When K2HgTiTe4 in I-42m (-1.5% biaxial strain in the (001) plane) is calculated with MACE-MPA-0+D3(BJ) (machine-learned potential), the E(ε) − E(0) is 1.555 meV atom⁻¹ and the average in-plane stress (tensile positive) is -0.518 GPa.
When orthorhombic ordered Ta0.75Nb0.25C in Cmmm is calculated with PET-MAD-S 1.6 (machine-learned potential), the arithmetic mean of the Voigt and Reuss shear moduli is 136.1 GPa, the polycrystalline Young's modulus (Hill) is 345.2 GPa, the Poisson's ratio (Voigt–Reuss–Hill average) is 0.268, the polycrystalline longitudinal sound velocity is 5.806 km/s, the transverse wave speed cT in a polycrystalline solid is 3.268 km/s and the Debye temperature from elastic wave velocities is 484.7 K.